First-principles data

crystal	symmetry	method	remark	theoretical density [g/cm3]	average nearest-neighbour interatomic distance [angstrom]	unit cell dimension a [angstrom]	lattice parameter b [angstrom]	lattice parameter c [angstrom]	lattice angle β of the conventional cell [deg]
Hg₂MnZnS₂Se₂	Cm	hybrid DFT (HSE06)	not the ground state	6.141	2.480	15.26	4.152	7.163	117.6